Simulation summary

cesium rubidium telluride CsRbTe2 in #26, under biaxial strain of +2% in the (001) plane / DFT-HSE06 / computed lowest direct band-gap energy E_dir 1.939 eV
SrCu2GeS2Se2 in #5 / DFT (LDA) / computed energy band gap 0.92 eV
NaAlPH in #186, at p = 2.5 GPa / AK13 / computed energy band gap 3.71 eV
gadolinium zirconium oxide Gd3ZrO in #115, ε_[001] = -3%, uniaxial / DFT-HSE06 / density of electronic states g(E) within roughly 0.4 eV on either side of the Fermi level 0.651 states/eV per atom / largest local magnetic moment (spin contribution) 7.158 μB / strain-induced change in total energy 6.266 meV/atom / uniaxial stress (+ tensile, − compressive) -2.852 GPa
cobalt gallium selenide CoGa2Se4 in #121, under biaxial strain of -0.75% in the (001) plane / PBEsol+DMFT / largest paramagnetic-state d-shell local moment at long times 2.833 μB / largest unscreened (instantaneous) d-shell local moment 2.873 μB
YAlO2S in #99 / DFT (LDA) / enthalpy of formation -3.11 eV per atom
francium lead chloride Fr2PbCl4 in #139 / HISS / C13 8.75 GPa / C33 33.11 GPa / C44 4.52 GPa / Poisson's ratio (Voigt–Reuss–Hill average) 0.321 / longitudinal sound velocity v_l (polycrystalline) 2.413 km s⁻¹ / polycrystalline transverse sound velocity 1.239 km s⁻¹
VTiSiC3 in #156 / AM05 / cell volume per atom 11.4 Å³ per atom
In2Al5As4Bi3 in #160, [1-100] axis strained by +1.6%, remaining dimensions unchanged / MACE-MPA-0 (machine-learned potential) / strain-induced change in total energy 1.535 meV/atom / uniaxial stress (+ tensile, − compressive) 1.063 GPa
Fr2Na3BrCl4 in #8 / DFT-r2SCAN (remark: doubtful) / m_h* (harmonic average over directions) 2.296 m₀
nickel aluminum silicide Ni2AlSi2 in #164 / MACE-MPA-0 (machine-learned potential) / enthalpy of formation -0.46 eV per atom
intermetallic TiPtAl5 in #123 / SevenNet-0 (machine-learned potential) / bulk modulus B_0 109 GPa
nickel fluoride NiF3 in #221 / r²SCAN+SOC / density of electronic states g(E) within roughly 0.2 eV on either side of the Fermi level 0.167 states/eV per atom / largest local magnetic moment (spin contribution) 1.074 μB / maximum absolute m_orb over all atomic sites 0.043 μB
copper silver cobalt bromide CuAgCoBr4 in #82 / SevenNet-0 (machine-learned potential) / bulk modulus B_0 17 GPa
intermetallic Ti2Ru3IrAl2 in #123 / DFT-r2SCAN / enthalpy of formation -0.91 eV per atom
InGa3PBi3 in #156 / DFT-PBEsol / cell volume per atom 30.0 Å³ per atom
ZrCu2Cd in Fm-3m / DFT-HSE06 / computed energy band gap 0.00 eV
intermetallic RhLiCu4 in #216 / MS-B86bl / cell volume per atom 12.5 Å³ per atom
Ba4P2ClBr in #10 / DFT-r2SCAN / static ε_r 14.1
zircon-type LuPO4 in I41/amd, +3% uniaxial strain along [001], other dimensions held / DFT-r2SCAN / average nearest-neighbor distance ⟨d_NN⟩ 1.668 Å / shortest Lu–X distance (X in the first shell) 2.268 Å / longest center-to-vertex distance in the Lu coordination polyhedron 2.405 Å
Sc2RuPt in P4/mmm / AM05 / density of electronic states g(E) within roughly 0.2 eV on either side of the Fermi level 0.255 states/eV per atom
strontium oxide SrO2 in #63, under biaxial strain of -1% in the (001) plane / HSE06+BSE / electron–hole binding energy of the lowest direct excitonic state 2.685 eV
Ag2TlBiCl6 in R3, +1% biaxial strain in the (0001) plane / DFT-PBEsol / cell volume per atom 27.3 Å³ per atom
Mg2Cd3Se3Te2 in #160, ε_[0001] = -2.4%, uniaxial / DFT-HSE06 / computed lowest direct band-gap energy E_dir 1.321 eV / strain-induced change in total energy 3.124 meV/atom / uniaxial stress (+ tensile, − compressive) -1.342 GPa
Si2N2O in Cmc21, +2.25% shear strain between [001] and [100] / SCAN / computed energy band gap 5.56 eV
Pb2SnSSe2 in #164, (10-10) in-plane biaxial strain of +2%, no out-of-plane cell relaxation / PET-MAD-S 1.6 (machine-learned potential) / wavenumber of the lowest-lying optical phonon at the Brillouin zone centre (negative if imaginary) -33.46 cm^-1
intermetallic HfPd3Au2 in #65 / DFT-HSE06 / density of electronic states g(E) within roughly 0.2 eV on either side of the Fermi level 0.265 states/eV per atom
strontium ruthenium aluminum oxide Sr2RuAlO6 in #225, under biaxial strain of +1.5% in the (001) plane / DFT-HSE06 (remark: not the ground state; without LO-TO splitting) / highest optical phonon frequency at Γ 825 cm^-1
VWSi2C4 in P3m1 / MS-PBEl / enthalpy of formation 0.12 eV per atom
scandium gallium aluminum nitride ScGaAl2N4 in #6, under biaxial strain of -0.5% in the (100) plane / HSE06+BSE / 589 nm refractive index with excitonic contributions included 2.428
intermetallic BaCdGa3 in #22 / DFT-r2SCAN / cell volume per atom 23.7 Å³ per atom
potassium magnesium bismuth chloride KMgBiCl6 in #149 / r²SCAN+D3(BJ)-ATM / static ε_r 7.7